{"formula": "near-interface oxygen vacancy in a-Al2O3/a-In3GaZn2O8", "case": "z = 2.6 Å into a-In3GaZn2O8 (z = 0 at interface 1), bonding neighbors: 3 In, 1 Zn, EF = 0 at the a-In3GaZn2O8 VBM, O2 molecules as chemical potential reference", "xc": "r2SCAN", "remark": "one site in one model; the defect moves or rebonds away from this site; a lower structure may be missing; not checked against measurements", "E_f (q = +2) [eV]": 1.17}
{"formula": "N occupying the oxygen site in amorphous 3:2:1 In-Ga-Zn oxide", "case": "O site, defect-free cell: d(O–Ga) = 1.91 Å, d(O–In) = 2.17, 2.21 Å, d(O–Zn) = 2.24 Å", "xc": "DD-PBE0", "remark": "a learned potential made the glass; not checked against measurements, and a related check on crystals missed; one site in one model", "(1+/1−) level's depth below the conduction band minimum [eV]": 1.34, "(1+/1−) level relative to the valence band maximum [eV]": 1.90}
{"formula": "InGaZnO4 in the amorphous state", "case": "O atom (neighbours In at 2.07 Å (which has 5 O), In at 2.11 Å (5 O), In at 2.18 Å (6 O)), non-defective cell, melt-quench realization 2, spectrum broadened by 1 eV, photon energies calibrated using the experimental ZnO peak", "xc": "r²SCAN with half a core hole", "remark": "such values missed their lab check; a learned potential made the glass", "E_onset (O K-edge, σ = 0.25 Mb) [eV]": 531.15, "spectral centroid Ec of the oxygen K-edge absorption in the range 528 to 548 eV [eV]": 538.37, "energy of the 1st of 4 peaks in the oxygen K-edge X-ray absorption spectrum [eV]": 533.2, "O K-edge absorption peak energy (2nd of 4 peaks) [eV]": 535.2, "O K-edge photoabsorption peak location (no. 3 of 4) [eV]": 538.8, "position of the 4th of 4 absorption peaks at the O K edge [eV]": 543.4}
{"formula": "yttrium–gallium co-doped tetragonal ZrO2 (P42/nmc), on 3.12% and 3.12% of cation sites respectively, with 1.56% of O sites vacant as compensation", "case": "fully relaxed, single Zr30YGaO63 SQS", "xc": "r2SCAN", "remark": "the same calculation in r2SCAN+rVV10 missed its lab check", "E − E_Pca2_1 [meV per formula unit]": -2.1}
{"formula": "wurtzite Al0.75Sc0.25N with Y on 16.7% of the cation sites", "case": "(0001) film at -3% biaxial strain, one quasi-random Al28Sc12Y8N48 cell", "xc": "r²SCAN+rVV10", "effective coordination of Al atoms": 4.0, "mean interatomic distance from Al to its bonded neighbors [Å]": 1.898, "effective coordination of Y atoms": 4.0, "mean interatomic distance from Y to its bonded neighbors [Å]": 2.195, "effective coordination of Sc atoms": 4.0, "mean interatomic distance from Sc to its bonded neighbors [Å]": 2.074}
{"formula": "the gas-phase dissociative ionization e⁻ + MoO2(Me-amd) → MoO2⁺ + Me-amd + 2 e⁻", "case": "Me-amd: N,N'-dimethylacetamidinato", "xc": "r²SCAN-D4//ωB97X-D3(BJ)", "remark": "not checked against measurements", "thermochemical onset at 0 K [eV]": 13.54}
{"formula": "dimolybdenum nitride", "sg": "I41/amd, tetragonal", "case": "free-standing 0.46 nm diameter [100] nanowire, 6-atom Mo4N2 repeat unit", "xc": "r2SCAN", "remark": "magnetic here, unlike the bulk, perhaps spuriously", "average bond length change upon relaxation from the ideal cut [%]": -0.5, "largest center-to-center distance between atoms across the nanowire [Å]": 2.8}
{"formula": "pristine W(110)", "case": "reaction SiH3(NSi2H6) → SiH2(NSi2H6)* + H* at a full inhibitor layer of aniline (bound by aniline → C6H6N* + ½ H2; 2.0 per nm²), less one molecule per cell,, 1.48 nm² supercell", "xc": "r²SCAN+rVV10", "net Bader charge of the reacting W atom at the TS [e]": 0.20, "net Bader charge of the reacting Si atom at the TS [e]": 1.86, "net Bader charge of the reacting H atom at the TS [e]": -0.38}
{"formula": "amorphous HfO2 surface bearing 6.7 OH groups per nm²", "case": "reaction O-H* + AlMe2(OiPr) → O-AlMe2* + iPrOH (AlMe2(OiPr) = isopropoxodimethylaluminium), 1.19 nm² supercell", "xc": "HSE06-D3(BJ)//r²SCAN+rVV10", "remark": "r2SCAN+rVV10 missed its lab check on barriers; includes a rearrangement of the surface; one patch of a glass that a learned potential made", "energy barrier with respect to the adsorbed state [eV]": 0.48}
{"formula": "amorphous HfO2 on monolayer WSe2", "case": "O atom (bonded to 2 Hf at 1.94 to 1.98 Å with an angle of 109°; 3.0 Å from the defect's centre; 1.2 Å into the amorphous HfO2 from the interface) at an O dangling bond (backed by one Hf) with F in place of the O (charge 0; 1.3 Å into the amorphous HfO2 from the interface) in a stack", "xc": "PBEsol ΔSCF on HSE06+D3(BJ) geometries", "remark": "atoms' shifts narrowly missed their lab check; one small model of the interface", "O 1s XPS peak shift toward higher binding energy from the average position inside the amorphous HfO2 before the defect is introduced [eV]": -0.81, "O 1s initial-state shift with respect to the average binding energy in the interior of the amorphous HfO2 without the defect [eV]": -0.73, "core-hole relaxation contribution to the O 1s chemical shift vs. the defect-free a-HfO2 interior average [eV]": -0.08}
{"formula": "hydroxylated hexagonal La2O3(0001), with 10.0 OH per nm²", "case": "Zr atom (in C9H17N2Zr; bonded to 2 N and 5 C, and to 2 O of the surface) of the adsorbed product of the step O-H* + ZrCp(NMe2)3 → O-Zr(C5H5)(NMe2)2* + HNMe2, coverage 0.83 per nm²", "xc": "r²SCAN on r²SCAN+rVV10 geometries", "remark": "one of several forms of this termination; the surface is metastable, as it has a lower form; the product may have lower forms; a little less sure, as it converged slowly", "Zr Bader charge (core-hole state, incl. hole charge) [e]": 2.34, "Bader electron gain ΔN of the adsorbate in response to core ionization (overestimates the transferred charge)": 0.37}
{"formula": "gas-phase cleavage of the parent ion C2HF5⁺ into the fragment ion CF3CHF⁺ and atomic F", "case": "parent molecule: pentafluoroethane", "xc": "ωB97M-V//ωB97X-D3(BJ)", "remark": "not checked against measurements", "dissociation energy (T = 0 K) [eV]": 2.70}
{"formula": "an O vacancy in amorphous In-Zn oxide (In:Zn = 1:3)", "case": "153-atom sample no. 2, Fermi level at the conduction band minimum, against ½O2", "xc": "HSE06", "remark": "a learned potential made the glass; not checked against measurements", "lowest defect formation energy over all sites, charge state +2 [eV]": 1.61, "lowest defect formation energy over all sites, charge state 0 [eV]": 2.67}
{"formula": "monoclinic ZrO2", "sg": "P21/c", "case": "vacancy of Zr, net spin 0 μB at charge 0 and 1 μB at charge -1", "xc": "DD-r²SCAN", "remark": "a lower electronic state was found; one vibration describes it poorly; from an extrapolated curve; such barriers missed their lab check, and real ones can be far lower", "height of the crossing point above the initial-state minimum in the configuration coordinate diagram, electron capture at q = 0 [eV]": 0.03, "Marcus barrier for conduction-band electron capture by the 0 charge state [eV]": 0.01}
{"formula": "gaseous ReO2Cl⁺", "case": "doublet, cation of: chlorodioxorhenium", "xc": "ωB97X-D3(BJ)", "distance from central Re to ligand O [Å]": 1.654, "interatomic distance d(Re-Cl) [Å]": 2.161, "angle between the Re–Cl and Re–O bonds [deg]": 116, "oxygen–rhenium–oxygen angle [deg]": 110}
{"formula": "oxidative addition Ru(CO)3(g) + SiH2Cl2(g) → Ru(SiH2Cl)Cl(CO)3(g)", "xc": "PBE0-D3(BJ)//ωB97X-D3(BJ)", "remark": "the same calculation in ωB97M-V missed its lab check on transition metals' reaction enthalpies", "enthalpy of reaction at 298 K [kJ/mol]": -172.0}